| compound | case | functional | remark | work function [eV] |
|---|---|---|---|---|
| Ga$_2$MnS$_4$ | nanosheet | PBE+rVV10L | doubtful | 5.7 |
| SeSnTe | nanosheet, on the lattice of ZrSeTe | r2SCAN | doubtful | 5.4 |
| Ga$_3$SSe$_2$Te$_3$Tl$_3$ | nanosheet | PW91 | doubtful | 4.7 |
| MoSe$_2$ | nanosheet, +1.5% biaxial strain in its plane | HSE06 | doubtful | 5.5 |